## AuAg2Bi2 (Cmce), -2.4% biaxial strain in the (100) plane
GGA-PBEsol results
remark: doubtful
N(E) within ~0.2 eV of EF: 0.433 states/eV per atom

## TaWC2 (No. 123)
GGA-PBE results
N(E) within ~0.2 eV of EF: 0.394 states/eV per atom
mean carrier speed at the Fermi energy: 8.497 10⁵ m/s